Simulation summary

With r²SCAN, we obtain for Ca₂Pt₃AuSi₄ [P-4m2, #115] a per-atom electron population of the occupied Pt(5d) states of 9.0, an occupied Pt 5d band centre relative to EF of -4.35 eV, a per-atom electron population of the occupied Au(5d) states of 9.6, an occupied Au 5d band centre relative to EF of -5.78 eV, a per-atom electron population of the occupied Si(3p) states of 3.1 and an occupied Si 3p band centre relative to EF of -3.95 eV. Calculations on C8H15F6N2P [P21/m] with r2SCAN+rVV10 yield a splitting of the top two valence bands of 0.00 eV.